First-principles data

a Zn vacancy with added H near the interface of amorphous Al2O3 on ZnO(11-20) (2.3 Å into the ZnO from interface 1) was studied in DFT (r2SCAN) (remark: one site in one model; the same calculation in HSE06 missed its lab check), where its E(0/-1) − E_V, with E_V of ZnO equals 0.28 eV.